crystal & space group & method & mean nearest-neighbour (NN) distance of zirconium for a coordination number of 15 [angstrom] & mean nearest-neighbour (NN) distance of titanium for a coordination number of 15 [angstrom] \\
\hline
ordered Zr$_{0.75}$Ti$_{1.25}$Si & Pm & r2SCAN & 3.085 & 3.072 \\